Computed values

cubic zinc-blende GaN with 16.7% of the cations substituted by Ca and 16.7% by Zr, stress-free, Ga32Ca8Zr8N48 SQS supercell, one configuration | HSE06 on r²SCAN+rVV10 geometries (remark: not checked against measurements; sensitive to the k-mesh or electronic state) | E − Ewz: 53.5 meV per formula unit
germanium dangling bond back-bonded to three germanium atoms near the interface of GeO2 with Ge(111), located in Ge, interface 1 at a distance of 1.0 Å | HSE06 hybrid DFT (remark: one site in one model) | integrated spin density in charge state 0: 1 μ_B | nearest-neighbor distance of the Ge atom, to Ge, charge state 0: 2.427 Å | Q(Ge) from IAO analysis, charge state 0: 0.07 e | Hirshfeld spin on the main spin-bearing atom, Ge, q = 0: 0.52 μ_B